First-principles data

compound & case & theory & remark & result \\
\hline
a free-standing (110) film of 8 cation layers cut from polar orthorhombic (Pca21) ZrO2 & polar axis c, 1×2 cell, bare & r2SCAN+rVV10 & not checked against measurements; the k-mesh can miss a band edge & IP (average of both sides) 5.83 eV; χ (mean of both faces) 1.84 eV; computed band gap (counting any surface states) 3.99 eV \\
freestanding Hf$_{0.5}$Zr$_{0.5}$O$_2$ membrane with (010) faces and 6 cation layers, derived from the monoclinic P21/c polymorph & alternating Hf/Zr layers, 1 substitution(s) of 2 Cl for one O per 27 Å² cell on each side & one-shot HSE06 on r2SCAN+rVV10 orbitals and geometries & this method missed its lab check; the k-mesh can miss a band edge & bulk-referenced ionization potential on the side with the higher vacuum level 9.29 eV; E$_{vac}$ − E$_{VBM}$(bulk) on the side with the lower vacuum level 8.89 eV \\
a free-standing (100) film of 6 cation layers cut from antipolar orthorhombic (Pbca) HfO2 & indexed on a 10.0 × 5.2 × 5.0 Å cell, in-plane lattice relaxed, with areas as cut, bare & r2SCAN+rVV10 & not checked against measurements; the k-mesh can miss a band edge & IP (average of both sides) 7.49 eV; χ (mean of both faces) 3.20 eV; computed band gap (counting any surface states) 4.29 eV \\